DFT results

At the DFT-r2SCAN level, amorphous Zr–Ca–B–P (69 at.% Zr, 19 at.% Ca, 7 at.% B and 5 at.% P) (remark: a learned potential made the glass) shows a gravimetric density of 4.962 g cm⁻³, an average coordination number of 11.9, a mean bond distance of 3.226 Å and a ΔE_form of -0.00202 eV per atom.
At the r2SCAN+rVV10 level, amorphous In–Ge–Se (9 at.% In, 48 at.% Ge and 43 at.% Se) (remark: a learned potential made the glass) shows a gravimetric density of 5.112 g cm⁻³, a Young's modulus of 40.4 GPa, an average coordination number of 3.29, a mean bond distance of 2.534 Å and a ΔE_form of -0.148 eV per atom.